Calculated properties

fcc Rh(111) roughened by a half-monolayer strip of its own atoms between two straight steps, steps about 14.0 Å apart, 75 Å² surface cell
functional: LAK + Boltzmann transport
remark: the same calculation in r2SCAN missed its lab check
1 - p (0 for a specular surface): 0.842
current-direction-averaged slope of film resistivity versus inverse thickness per surface, thick-film limit: 4.36 μΩ cm nm
thick-film resistivity increase times thickness per surface for current along [10-1], parallel to the steps: 3.88 μΩ cm nm
size-effect resistivity increase × thickness for one surface (thick film, J ∥ [1-21], J ⊥ steps): 4.83 μΩ cm nm

Al-terminated (100) surface of CsCl-type NiAl with one F adatom per supercell, 131 Å² surface cell
functional: LAK + Boltzmann transport
remark: the same calculation in r2SCAN missed its lab check on pure metals
1 - p (0 for a specular surface): 0.072
resistivity size-effect coefficient per surface, Δρ × t, thick-film limit: 0.81 μΩ cm nm
cross section for diffuse scattering per defect: 6.7 Å²
added resistivity × thickness versus the clean surface, scaled to one defect per nm²: 0.75 μΩ cm nm

bcc Mo(110) with a single C adatom per supercell, 112 Å² surface cell
functional: PBEsol + Boltzmann transport
remark: the same calculation in r2SCAN missed its lab check
1 - p (0 for a specular surface): 0.388
current-direction-averaged slope of film resistivity versus inverse thickness per surface, thick-film limit: 3.98 μΩ cm nm
resistivity size-effect coefficient per surface, Δρ × t, thick-film limit, transport along [001]: 4.81 μΩ cm nm
resistivity size-effect coefficient per surface, Δρ × t, thick-film limit, transport along [1-10]: 3.14 μΩ cm nm
cross section for diffuse scattering per defect: 31.4 Å²
added resistivity × thickness versus the clean surface, scaled to one defect per nm²: 3.22 μΩ cm nm

hcp Ru(0001) roughened by a compact island of about half a monolayer of its own atoms, 101 Å² surface cell
functional: r2SCAN + Boltzmann transport
remark: this method missed its lab check
1 - p (0 for a specular surface): 0.713
resistivity size-effect coefficient per surface, Δρ × t, thick-film limit: 5.10 μΩ cm nm

fcc Ir(100) surface with one Ta adatom per surface cell, 118 Å² surface cell
functional: r2SCAN + Boltzmann transport
remark: this method missed its lab check
1 - p (0 for a specular surface): 0.450
resistivity size-effect coefficient per surface, Δρ × t, thick-film limit: 3.34 μΩ cm nm
cross section for diffuse scattering per defect: 21.7 Å²
added resistivity × thickness versus the clean surface, scaled to one defect per nm²: 1.61 μΩ cm nm

D019 Al3Y(0001) under a thin melt-quenched Al2O3 layer, layer of 51 atoms per nm², mean of 2 samples, 137 Å² surface cell
functional: LAK + Boltzmann transport
remark: the same calculation in r2SCAN missed its lab check on pure metals; a learned potential made the layer
1 - p (0 for a specular surface): 0.791
resistivity size-effect coefficient per surface, Δρ × t, thick-film limit: 45.36 μΩ cm nm

bcc W(100) with one adsorbed O atom per cell, 161 Å² surface cell
functional: PBEsol + Boltzmann transport
remark: the same calculation in r2SCAN missed its lab check; the bare face reconstructs in this cell
1 - p (0 for a specular surface): 0.575
resistivity size-effect coefficient per surface, Δρ × t, thick-film limit: 9.94 μΩ cm nm
cross section for diffuse scattering per defect: 15.4 Å²
added resistivity × thickness versus the clean surface, scaled to one defect per nm²: 2.67 μΩ cm nm

Si-terminated B20 CoSi(111) with a flat, clean surface, cut with its top layer 0.24 Å above the next (Co) layer, primitive surface cell
functional: PBEsol + Boltzmann transport
remark: the same calculation in r2SCAN missed its lab check on pure metals; leaves out conduction by topological surface states; a lower electronic state was found but not used
1 - p (0 for a specular surface): 0.536
resistivity size-effect coefficient per surface, Δρ × t, thick-film limit: 106.83 μΩ cm nm
diffuse scattering fraction 1 - p before relaxation (0 for specular scattering): 0.556
fully diffuse value of one surface's contribution to (ρ − ρ_0)d in a thick film: 199.33 μΩ cm nm

TiN-capped fcc Ir(111) with a thin, melt-quenched cap, layer of 45 atoms per nm², mean of 2 samples, 102 Å² surface cell
functional: LAK + Boltzmann transport
remark: the same calculation in r2SCAN missed its lab check; a learned potential made the layer; so thin a layer can crystallize, which makes the result depend on the cell
1 - p (0 for a specular surface): 0.684
resistivity size-effect coefficient per surface, Δρ × t, thick-film limit: 4.05 μΩ cm nm

RuAl(110) surface (CsCl prototype) with one chlorine adatom per simulation cell, 101 Å² surface cell
functional: PBEsol + Boltzmann transport
remark: the same calculation in r2SCAN missed its lab check on pure metals
1 - p (0 for a specular surface): 0.522
current-direction-averaged slope of film resistivity versus inverse thickness per surface, thick-film limit: 5.68 μΩ cm nm
resistivity size-effect coefficient per surface, Δρ × t, thick-film limit, transport along [001]: 1.79 μΩ cm nm
resistivity size-effect coefficient per surface, Δρ × t, thick-film limit, transport along [1-10]: 9.58 μΩ cm nm
cross section for diffuse scattering per defect: 10.4 Å²
added resistivity × thickness versus the clean surface, scaled to one defect per nm²: 1.13 μΩ cm nm

C54 TiSi2(001) with one adsorbed Ta atom per cell, 157 Å² surface cell, with a the shortest axis and c the longest
functional: LAK + Boltzmann transport
remark: the same calculation in r2SCAN missed its lab check on pure metals; the bare face reconstructs in this cell; includes a change of the whole surface's reconstruction
1 - p (0 for a specular surface): 0.782
current-direction-averaged slope of film resistivity versus inverse thickness per surface, thick-film limit: 12.80 μΩ cm nm
resistivity size-effect coefficient per surface, Δρ × t, thick-film limit, transport along [100]: 14.13 μΩ cm nm
resistivity size-effect coefficient per surface, Δρ × t, thick-film limit, transport along [010]: 11.44 μΩ cm nm
cross section for diffuse scattering per defect: 81.4 Å²
added resistivity × thickness versus the clean surface, scaled to one defect per nm²: 13.32 μΩ cm nm

NiSi(010) surface (MnP prototype) with one oxygen adatom per simulation cell, 114 Å² surface cell
functional: LAK + Boltzmann transport
remark: the same calculation in r2SCAN missed its lab check on pure metals
1 - p (0 for a specular surface): 0.717
current-direction-averaged slope of film resistivity versus inverse thickness per surface, thick-film limit: 15.59 μΩ cm nm
resistivity size-effect coefficient per surface, Δρ × t, thick-film limit, transport along [100]: 11.84 μΩ cm nm
resistivity size-effect coefficient per surface, Δρ × t, thick-film limit, transport along [001]: 19.34 μΩ cm nm
cross section for diffuse scattering per defect: 36.1 Å²
added resistivity × thickness versus the clean surface, scaled to one defect per nm²: 7.86 μΩ cm nm

D019 Al3Y(0001) with one adsorbed C atom per cell, 137 Å² surface cell
functional: PBEsol + Boltzmann transport
remark: the same calculation in r2SCAN missed its lab check on pure metals; includes a change of the whole surface's reconstruction
1 - p (0 for a specular surface): 0.719
resistivity size-effect coefficient per surface, Δρ × t, thick-film limit: 43.79 μΩ cm nm
cross section for diffuse scattering per defect: 53.2 Å²
added resistivity × thickness versus the clean surface, scaled to one defect per nm²: 32.41 μΩ cm nm

fcc Cu(100) with 7.8 Al atoms per nm², deposited at random and annealed, mean of 2 samples, 102 Å² surface cell
functional: PBEsol + Boltzmann transport
remark: the same calculation in r2SCAN missed its lab check; the added atoms have clustered
1 - p (0 for a specular surface): 0.755
resistivity size-effect coefficient per surface, Δρ × t, thick-film limit: 8.66 μΩ cm nm

TaN-capped fcc Rh(111) with a thin, melt-quenched cap, layer of 44 atoms per nm², mean of 2 samples, 100 Å² surface cell
functional: PBEsol + Boltzmann transport
remark: the same calculation in r2SCAN missed its lab check; a learned potential made the layer
1 - p (0 for a specular surface): 0.846
resistivity size-effect coefficient per surface, Δρ × t, thick-film limit: 4.42 μΩ cm nm

CsCl-type IrAl(110) with one adsorbed Cl atom per cell, 101 Å² surface cell
functional: LAK + Boltzmann transport
remark: the same calculation in r2SCAN missed its lab check on pure metals; a wider cell would probably scatter more
1 - p (0 for a specular surface): 0.359
current-direction-averaged slope of film resistivity versus inverse thickness per surface, thick-film limit: 17.51 μΩ cm nm
resistivity size-effect coefficient per surface, Δρ × t, thick-film limit, transport along [001]: 6.50 μΩ cm nm
resistivity size-effect coefficient per surface, Δρ × t, thick-film limit, transport along [1-10]: 28.87 μΩ cm nm
cross section for diffuse scattering per defect: 7.4 Å²
added resistivity × thickness versus the clean surface, scaled to one defect per nm²: 3.62 μΩ cm nm